DFT results

r²SCAN+rVV10 run on Re(0001) substrate with a pseudomorphic Ag coating, film thickness of 2 monolayers finished: work function, φ = 4.62 eV, minimum interatomic distance between the first monolayer and substrate Re = 2.91 angstrom, average Bader charge of the first-layer atoms = -0.03 e, magnitude of the Hirshfeld spin moment per top-layer atom = 0.00 μB, top-layer εd relative to EF = -4.55 eV
ωB97M-V//ωB97X-D3(BJ) run on the reactant complex of the gas-phase insertion Al(CH3CH(CH3)O)(CH3)2 + SiCl2 → Al(CH3CH(CH3)O)(SiCl2CH3)(CH3), singlet (remark: not checked against measurements) finished: enthalpy relative to the separated reactants at 298 K = -62.8 kJ mol⁻¹
B2GP-PLYP-D3(BJ)//ωB97X-D3(BJ) run on fragmentation of gaseous SnCl₃(NC₄H₈) into SnCl₃ and NC₄H₈⁻ upon electron capture, ligand: pyrrolidino (remark: not checked against measurements) finished: thermochemical threshold at 0 K = 2.02 eV
ωB97M-V//ωB97X-D3(BJ) run on gaseous Bi(SiH3), name: (silyl)bismuth (remark: the singlet is spin-contaminated, so the true gap is probably about twice this) finished: relative electronic energy of the singlet (triplet = 0) = 0.24 eV
HSE06 ΔSCF on r²SCAN geometries run on diamond cubic Si [Fd3̄m], pair made of a substitutional Ga dopant and H at an interstitial site, charge 0, atom: Ga with 1 H at 1.72 Å and 3 Si at 2.35 to 2.37 Å, part of the defect (remark: such values missed their lab check, which had only other elements; one k-point can split like atoms by about 0.3 eV) finished: Ga 2p binding energy minus that of gallium substituting for silicon in charge state -1 = 1.05 eV
transition-state theory on r²SCAN+rVV10 run on wurtzite-structure (B4) CoO(0001) with 5.7 bridging OH per nm², standing in for the native oxide of cobalt, reaction Ru(EtCp)2 → C14H17Ru* + H* (by C-H scission; Ru(EtCp)2 = bis(ethylcyclopentadienyl)ruthenium) at a full inhibitor layer of aniline (bound by aniline + OH* → C6H6N* + H2O; 3.6 per nm²), surface cell area 1.40 nm², p = 10 Pa (remark: not checked against measurements; an unconfirmed saddle; other bonds change too; with estimated vibrations) finished: base-10 logarithm of the reverse rate coefficient in s⁻¹ at 250 °C = 9.8
r²SCAN+rVV10//rev-vdW-DF2 run on IrF5 adsorbed on Ir(111) (remark: the same calculation in rev-vdW-DF2 missed its lab check on binding energies) finished: free energy of adsorption with harmonic vibrational contributions at 200 °C and 10 Pa = -2.85 eV, free energy of adsorption with harmonic vibrational contributions at 300 °C and 10 Pa = -2.56 eV, free energy of adsorption with harmonic vibrational contributions at 400 °C and 10 Pa = -2.27 eV
transition-state theory on r²SCAN+rVV10 run on clean TiN (100) facet, reaction Ru(tmm)(CO)3 → Ru(tmm)(CO)2* + CO* (Ru(tmm)(CO)3 = tricarbonyl(trimethylenemethane)ruthenium) at a full inhibitor layer of ethanol (bound by EtOH → C2H5O* + ½ H2; 6.7 per nm²), surface cell area 1.78 nm², p = 10 Pa (remark: not checked against measurements; its electronic state is in doubt; with estimated vibrations) finished: Arrhenius activation energy referenced to the adsorbed state at 250 °C = 2.30 eV, log10(A / s⁻¹) for the reaction from the adsorbed state at 250 °C = 11.3, base-10 logarithm of the unimolecular rate constant from the adsorbed state in s⁻¹ at 250 °C = -10.9, log10 of the site-normalised forward rate (s⁻¹) at 250 °C, reverse step neglected = -21.4